{"compound": "Mg3Fe2O5 (magnesium iron oxide)", "space_group": "#2", "method": "r2SCAN+U shifted to the HSE06 gap", "index of refraction at 589 nm along a principal axis tilted 49° from b": 1.92, "RI at 589 nm (53° from the c axis)": 1.95, "principal refractive index at 589 nm (23° from a)": 1.98}
{"compound": "LaMg3P3 (lanthanum magnesium phosphide)", "space_group": "#148", "method": "r2SCAN shifted to the HSE06 gap", "ordinary-ray index of refraction at a wavelength of 589 nm": 3.22, "refractive index along the c axis at 589 nm": 3.52}
{"compound": "Bi2NiF8 (bismuth nickel fluoride)", "space_group": "#12", "method": "r2SCAN+U+rVV10 shifted to the HSE06 gap", "RI at 589 nm (43° from the c axis)": 1.75, "principal refractive index at 589 nm (33° from a)": 1.82, "nb(589 nm)": 1.85}
{"compound": "CdTe (cadmium telluride)", "space_group": "#166", "lab value": "CdTe (F-43m): refractive index 2.67 (below the gap); CdTe (zincblende, F-43m): refractive index 2.6 (infrared)", "method": "r2SCAN+rVV10 shifted to the HSE06 gap", "ordinary-ray index of refraction at a wavelength of 589 nm": 3.03, "refractive index along the c axis at 589 nm": 2.96}
{"compound": "cordylite-(Ce) NaBaCe2(CO3)4F", "method": "r2SCAN+U shifted to the HSE06 gap", "ordinary-ray index of refraction at a wavelength of 589 nm": 1.73, "refractive index along the c axis at 589 nm": 1.57}
{"compound": "C12H13FO4", "space_group": "#4", "method": "r2SCAN+rVV10 shifted to the HSE06 gap", "principal refractive index at 589 nm (45° from a)": 1.56, "nb(589 nm)": 1.73, "RI at 589 nm (33° from the c axis)": 1.82}
{"compound": "Tl2TcClF5", "space_group": "I4mm", "method": "r2SCAN shifted to the HSE06 gap", "ordinary-ray index of refraction at a wavelength of 589 nm": 1.82, "refractive index along the c axis at 589 nm": 1.85}
{"compound": "NH4AgMoS4", "space_group": "#82", "method": "r2SCAN+rVV10 shifted to the HSE06 gap", "ordinary-ray index of refraction at a wavelength of 589 nm": 3.11, "refractive index along the c axis at 589 nm": 3.09}
{"compound": "Ba2Sb2O2Se3", "space_group": "#12", "method": "r2SCAN+rVV10 shifted to the HSE06 gap", "refractive index along the c axis at 589 nm": 2.38, "index of refraction for 589 nm light polarized perpendicular to the bc-plane": 3.99, "nb(589 nm)": 5.70}
{"compound": "InCrCl4 (indium chromium chloride)", "space_group": "#15", "method": "r2SCAN+U+rVV10 shifted to the HSE06 gap", "nb(589 nm)": 2.17, "principal refractive index at 589 nm (25° from a)": 2.18, "RI at 589 nm (49° from the c axis)": 2.23}
{"compound": "C18H32N4O4", "space_group": "#2", "method": "r2SCAN+rVV10 shifted to the HSE06 gap", "principal refractive index at 589 nm (40° from a)": 1.51, "principal refractive index at 589 nm (54° from a)": 1.62, "RI at 589 nm (31° from the c axis)": 1.66}
{"compound": "C14H20CuN4O12Zn", "space_group": "#2", "method": "r2SCAN+rVV10 shifted to the HSE06 gap", "principal refractive index at 589 nm (28° from a)": 1.57, "index of refraction at 589 nm along a principal axis tilted 63° from b": 2.15, "index of refraction at 589 nm along a principal axis tilted 39° from b": 2.16}
{"compound": "K3Ce2NpN6 (potassium cerium neptunium nitride)", "space_group": "#12", "method": "r2SCAN shifted to the HSE06 gap", "refractive index at 589 nm normal to the ab plane": 2.25, "nb(589 nm)": 2.93, "index of refraction for a-polarized light (589 nm)": 2.93}
{"compound": "Gd6FeCl10 (gadolinium iron chloride)", "space_group": "#2", "method": "r2SCAN+rVV10 shifted to the HSE06 gap", "index of refraction at 589 nm along a principal axis tilted 11° from b": 2.20, "principal refractive index at 589 nm (30° from a)": 2.45, "RI at 589 nm (16° from the c axis)": 2.82}
{"compound": "(H5O2)(BF4)", "space_group": "#14", "method": "r2SCAN+rVV10 shifted to the HSE06 gap", "index of refraction for 589 nm light polarized perpendicular to the bc-plane": 1.36, "refractive index along the c axis at 589 nm": 1.37, "nb(589 nm)": 1.38}
{"compound": "Ca2Al3Si3O13", "space_group": "P21/m", "method": "r2SCAN shifted to the HSE06 gap", "nb(589 nm)": 1.84, "principal refractive index at 589 nm (3° from a)": 1.82, "RI at 589 nm (close to the ab-plane normal)": 1.97}
{"compound": "FrZnCrF6 (francium zinc chromium fluoride)", "space_group": "#74", "method": "r2SCAN+U shifted to the HSE06 gap", "index of refraction for a-polarized light (589 nm)": 1.56, "nb(589 nm)": 1.54, "refractive index along the c axis at 589 nm": 1.56}
{"compound": "C8H5F", "space_group": "P21", "method": "r2SCAN+rVV10 shifted to the HSE06 gap", "RI at 589 nm (close to the ab-plane normal)": 1.59, "nb(589 nm)": 1.95, "principal refractive index at 589 nm (5° from a)": 2.05}
{"compound": "AcNiIrO6 (actinium nickel iridium oxide)", "space_group": "#149", "method": "r2SCAN+U shifted to the HSE06 gap", "ordinary-ray index of refraction at a wavelength of 589 nm": 3.30, "refractive index along the c axis at 589 nm": 2.60}
{"compound": "AgCrSnCl6", "space_group": "P312", "method": "r2SCAN+U+rVV10 shifted to the HSE06 gap", "ordinary-ray index of refraction at a wavelength of 589 nm": 2.32, "refractive index along the c axis at 589 nm": 2.37}
{"compound": "YFePoO6", "space_group": "#163", "method": "r2SCAN+U shifted to the HSE06 gap", "ordinary-ray index of refraction at a wavelength of 589 nm": 2.23, "refractive index along the c axis at 589 nm": 2.10}
{"compound": "Gd6MgSi2S14", "space_group": "#143", "method": "r2SCAN shifted to the HSE06 gap", "ordinary-ray index of refraction at a wavelength of 589 nm": 2.66, "refractive index along the c axis at 589 nm": 2.65}
{"compound": "Li2Cu4S3 (lithium copper sulfide)", "space_group": "#12", "method": "r2SCAN shifted to the HSE06 gap", "refractive index (589 nm, nearly ⊥ bc plane)": 2.79, "nb(589 nm)": 3.24, "RI at 589 nm (8° from the c axis)": 3.49}
{"compound": "Sr8Ni3N8 (strontium nickel nitride)", "space_group": "#12", "method": "r2SCAN shifted to the HSE06 gap", "index of refraction at 589 nm along a principal axis tilted 7° from b": 2.53, "RI at 589 nm (6° from the c axis)": 2.95, "refractive index (589 nm, nearly ⊥ bc plane)": 3.30}